KAlTe2 (space group P42/m) / MACE-MPA-0+D3(BJ) (machine-learned potential) / volume: 45.2 Å³/atom
indium gallium aluminum phosphide InGa4AlP6 (space group Pmm2), +3% uniaxial strain along [001] / GFN1-xTB (tight binding) / energy relative to the unstrained cell: 4.428 meV/atom / uniaxial stress, positive in tension: 2.140 GPa
pyrite-type NiF2, spins tetrahedral / HSE06 / net magnetic moment: 0.00 μB/atom
Ta4NbC5 (space group I4/m) / SevenNet-l3i5 (machine-learned potential) / elastic constant C44: 115.2 GPa / Poisson's ratio (Hill average): 0.287 / longitudinal speed of sound in a polycrystal: 6.428 km/s / transverse speed of sound in a polycrystal: 3.513 km/s / elastic Debye temperature: 519.9 K
niobium vanadium oxide NbVO5 (space group Cc), +3% uniaxial strain along [010] / PBEsol (remark: doubtful) / mean electron effective mass: 1.64 m_e
nickel vanadium antimonide NiVSb2 (space group P63/mmc) / MACE-MPA-0 (machine-learned potential) / shear modulus (Hill average): 38.59 GPa / Young's modulus (Hill average): 101.2 GPa / elastic constant C11: 117.5 GPa / elastic constant C12: 63.31 GPa / elastic constant C13: 75.44 GPa / elastic constant C33: 151.0 GPa
TiMo3S6Te2 (space group P3m1), -0.8% biaxial strain in the (0001) plane / vdW-DF2 / density of states within about 0.4 eV of the Fermi level: 0.236 states/eV per atom
zirconium titanium silicide ZrTiSi2 (space group Pmm2), at 6 GPa / PBEsol / volume: 15.2 Å³/atom